Computed values

crystal, symmetry, functional, result
rubidium iron rhodium arsenide (RbFeRhAs₂), "I4̄m2, no. 119", r2SCAN, shortest Fe–As bond length 2.41 angstrom; shortest Rh–As bond length 2.41 angstrom; shortest Rb–As bond length 3.58 angstrom
InAlF4, C2/m, r2SCAN+rVV10, shortest Al–F bond length 1.77 angstrom; shortest In–F bond length 2.48 angstrom
intermetallic La₆Ag₃Al, "P2₁/m, no. 11", r2SCAN, shortest La–Ag bond length 3.01 angstrom; shortest La–Al bond length 3.18 angstrom; shortest La–La distance 3.25 angstrom
intermetallic Hf₄ZrFe₅, "P4/mmm, no. 123", r2SCAN, shortest Hf–Fe bond length 2.72 angstrom; shortest Zr–Fe bond length 2.74 angstrom
Pt₂Cm₅O₁₂, "C2/m, no. 12", r2SCAN, shortest Pt–O bond length 2.00 angstrom; Cm–O nearest-neighbor distance 2.32 angstrom
thallium magnesium neptunium oxide (Tl₂MgNp₃O₁₂), "C2/m, no. 12", r2SCAN, shortest Np–O bond length 1.85 angstrom; shortest Mg–O bond length 2.05 angstrom; shortest Tl–O bond length 2.89 angstrom
CsCuRuF6, C2/c, r2SCAN, shortest Cu–F bond length 1.90 angstrom; shortest Ru–F bond length 1.96 angstrom; shortest Cs–F bond length 3.01 angstrom
KNa2TiF6, P1, r2SCAN+U, shortest Ti–F bond length 1.95 angstrom; shortest Na–F bond length 2.19 angstrom; shortest K–F bond length 2.50 angstrom